* an As dangling bond (backed by two Ga and one In) with O in place of the As near the interface of Al2O3 on In0.5Ga0.5As(110), 1.0 Å into the In0.5Ga0.5As from interface 2, the lower (110) face of In0.5Ga0.5As against Al2O3: HISS (remark: one site in one model; the defect moves or rebonds away from this site; a nearby site is lower; a lower state of another sort isn't counted; includes a wider rearrangement of the stack; the same calculation in HSE06 missed its lab check) 0/-2 CTL relative to the In0.5Ga0.5As VBM 0.41 eV